Computed values

Ca4AsPO (space group I4mm, no. 107), 3 + 3 superlattice; MACE-MPA-0 (machine-learned potential); ΔE_f: -1.73 eV/atom